Calculated properties

At the Stillinger-Weber (force field) level, CdZn3S3Se in R3m (+1.5% shear strain between [0001] and [11-20]) shows a strain energy of 0.491 meV per atom and a shear stress of 0.482 GPa.

At the PBEsol level, orthorhombic BaCu4As2 in Cmmm ((100) biaxial strain, ε = +2.4%) (remark: doubtful) shows a strain energy of 9.067 meV per atom.

At the PET-MAD-S 1.6 (machine-learned potential) level, rhombohedral BaTa2As2O11 in R-3m (+2.4% biaxial strain parallel to (11-20), zero out-of-plane strain) shows a strain energy of 9.705 meV per atom and a half-trace of the in-plane stress tensor (compression negative) of 3.897 GPa.

At the MEAM (force field) level, cubic aluminium nitride (AlN) in F-43m (strained +3.38% in shear between [110] and [001]) shows a strain energy of 3.640 meV per atom and a shear stress of 3.321 GPa.

At the LDA level, In3AlP2As2 in P3m1 (-4.5% uniaxial strain along [1-100], other dimensions held) shows a strain energy of 18.69 meV per atom and a σ (uniaxial, tension positive) of -5.445 GPa.

At the r2SCAN level, MgCdZnO3 in P3m1 (-1.5% uniaxial strain along [1-100]) shows a strain energy of 0.849 meV per atom and a σ (uniaxial, tension positive) of -1.278 GPa.

At the PBEsol level, orthorhombic Na2Pd3O4 in Immm (+2% uniaxial strain parallel to [001]) shows a strain energy of 1.509 meV per atom and a σ (uniaxial, tension positive) of 1.945 GPa.

According to r2SCAN, rhombohedral HgZn4SSe4 in R3m ((10-10) biaxial strain, ε = -1%) has a strain energy of 1.600 meV per atom and a half-trace of the in-plane stress tensor (compression negative) of -1.109 GPa.

According to PBEsol, trigonal carborundum (SiC) in P3m1 (+3% uniaxial strain parallel to [11-20]) has a strain energy of 12.73 meV per atom and a σ (uniaxial, tension positive) of 12.89 GPa.

At the Tersoff (force field) level, ZnO in R3m (+1.5% uniaxial strain along [0001]) shows a strain energy of 1.235 meV per atom and a σ (uniaxial, tension positive) of 2.283 GPa.

According to r2SCAN, tetragonal hafnium(IV) oxide (strained +1.8% in shear between [001] and [110]) has a strain energy of 0.204 meV per atom and a shear stress of 0.329 GPa.

At the r2SCAN+rVV10 level, tetragonal NaCuHgSnSe4 in I-4 ((110) biaxial strain, ε = -1.2%) shows a strain energy of 1.903 meV per atom and a half-trace of the in-plane stress tensor (compression negative) of -0.941 GPa.